Simulation summary

cubic Al4PN3 [#215]; PBE; E_form: -1.0 eV atom⁻¹
rhombohedral B2NP [#160]; PBE; harmonic average of the effective mass of holes over crystal directions: 0.303 m0; G_VRH: 182.5 GPa; isotropic Young's modulus in the Voigt–Reuss–Hill (VRH) scheme: 425.9 GPa; c11: 424.5 GPa; c12: 100.0 GPa
monoclinic Mo2As3P [#8]; LAK (remark: doubtful: it includes the strain energy of another functional's geometry); ΔH_mix relative to MoP2 (C2/m) and MoAs2 (C2/m): 1.497 meV per atom
orthorhombic Ru2PSb(010) surface [#31], film thickness 19.4 Å; PET-OMAD-S (machine-learned potential); surface formation energy: 1.4 J/m²
γ-Fe2SiO4 [Fd-3m]; LDA; mean density of states in a window of roughly ±0.4 eV centred on E_F: 0.419 states/eV per atom; electron spin polarization in an energy window around E_F: -88.60 %; highest spin moment of any atom: 3.523 μ_B; vs observed: Fe2SiO4 (Pnma): ordered moment = 4 μB (for Fe, 4.2 K, Fe I site)
Fe3NiB2 [Fmm2], (110) surface, 5.4 Å film; LDA (remark: doubtful: it includes the strain energy of another functional's geometry); surface formation energy: 3.4 J/m²
PbGe2Si3C6 [P31m]; PBEsol; E_form: 0.3 eV atom⁻¹
orthorhombic Ga5P2As2Sb(100) surface [#44], film thickness 8.0 Å; r²SCAN; E_vac − E_CBM: 4.0 eV
BiSbTe3, freestanding sheet; r²SCAN; ionization potential (IP): 5.2 eV
MgCd, (110) film, about 8 Å thick; PBE; calculated band gap: 0.0 eV
B1 ZnO(110) surface, film thickness 4.6 Å; LDA (remark: doubtful: it includes the strain energy of another functional's geometry); surface formation energy: 2.0 J/m²
hexagonal Hg2STe [#186]; PBEsol; calculated energy gap between occupied and unoccupied states: 0.000 eV
CrFeTe2 [P-3m1]; RPBE; net spin moment: 1.0 μB per atom
TiTaC2 [P4/mmm], (110) surface, 13.3 Å film; LDA; workfunction: 4.2 eV
orthorhombic TiNiGe(100) surface [#62], film thickness 9.3 Å; PBE (remark: doubtful: it includes the strain energy of another functional's geometry); surface formation energy: 2.3 J/m²
B2 RuAl [#221], neutral point defect V_Ru, 32-atom simulation cell, Al-rich chemical potentials; PET-OMat-S (machine-learned potential); E_f: 0.1 eV
tetragonal SrPbHf2O6(100) surface [#121], film thickness 8.6 Å; WC (remark: doubtful: it includes the strain energy of another functional's geometry); surface formation energy: 1.4 J/m²
trigonal In3GaTeSe3 [#156], point defect Bi_Se (site 3 of 3), 1 in every 12 substituted; PBE+D3(BJ) (remark: doubtful: the moment doesn't fit the electron count, so bands are partly filled on this k-mesh); net spin magnetisation per cell: 0.752 μ_B; highest spin moment of any atom: 0.073 μ_B
L12 Ni3Fe(111) surface [#221], film thickness 6.0 Å; LDA; net spin moment: 1.2 μB per atom
orthorhombic Ni2GeSi(100) surface [#31], film thickness 6.7 Å; MACE-MPA-0 (machine-learned potential); surface formation energy: 1.6 J/m²
tetragonal Ge2CO2 [#119], freestanding sheet, thickness of 2 layers; PBE+D3; cleaving energy: 0.4 J/m²
monoclinic GeSi2 [#12], point defect Ga_Ge, 25% Ga substitution; PBEsol; calculated largest E_g near the Fermi energy: 0.205 eV; calculated energy gap between occupied and unoccupied states: 0.000 eV
hexagonal Ge3Sn3N8 [#174]; PET-OMat-S+D3(BJ) (machine-learned potential); E_form: 0.0 eV atom⁻¹
Au2In4Ag3Sn [Amm2]; PET-OMAD-S (machine-learned potential) (remark: doubtful: the cell and its end members may not have kept one structure); ΔH_mix relative to AuIn2Sn2 (Fmm2) and AuIn2Ag2 (Fmm2): 7.742 meV per atom